Compound, Space group, Case, Theory, Remark, Energy stored in the relaxed damage [eV]
SiC, F-43m, "recoiling C atom, bonded to 4 Si, 184-atom cell at 0 K, kicked along [-0.08 -1 -0.75], 33° from pointing at a bonded neighbour, on a line that passes 0.5 Å from the C atom 3.0 Å ahead, one trajectory after a recoil of 29.7 eV", RPBE on r2SCAN geometries, not checked against measurements, 5.94